Computed values

low-density amorphous InGaZnO4 (4.75 g/cm³), O atom (bonded to 1 In, 1 Ga and 1 Zn; 3.27 Å from the defect) at interstitial H (charge -1; as a hydroxyl; nearest metals Ga at 2.5 Å, Zn at 2.7 Å, In at 2.8 Å, In at 3.1 Å and In at 3.1 Å) by r²SCAN (remark: not checked against measurements; a learned potential made the glass; metals trap two of the electrons, and in HSE06 such forms are almost never as stable as charge +1; includes a lasting rearrangement of the glass; without the cell's charged background, about 0.2 eV higher per unit of positive charge; with the core hole its sign may differ) → initial-state chemical shift of the O 1s binding energy from its mean in the defect-free film -0.04 eV, initial-state O 1s core-level binding energy shift relative to the same atom in the defect-free structure 0.05 eV